Computed values

1. stannite Cu<sub>2</sub>ZnSiTe<sub>4</sub>: the study of doping limits (r2SCAN+rVV10, against HSE06's band edges) n-type doping limit (E<sub>CBM</sub> − E<sub>F</sub>) 0.70 eV, p-type doping limit above the VBM -0.13 eV, higher of the two doping limits, each measured into the gap from its band edge 0.70 eV
2. NdAlO<sub>3</sub> perovskite (space group R-3c): the study of doping limits (r2SCAN, against HSE06's band edges) n-type doping limit (E<sub>CBM</sub> − E<sub>F</sub>) 0.45 eV, p-type doping limit above the VBM 0.89 eV
3. In<sub>2</sub>GeSe (space group I-42d): the study of doping limits (r2SCAN+rVV10, against HSE06's band edges) n-type doping limit (E<sub>CBM</sub> − E<sub>F</sub>) -0.689 eV, p-type doping limit above the VBM 0.37 eV
4. SrBi2O6 (space group P-31m): the study of doping limits (r2SCAN, against HSE06's band edges) n-type doping limit (E<sub>CBM</sub> − E<sub>F</sub>) -1.12 eV, p-type doping limit above the VBM 1.93 eV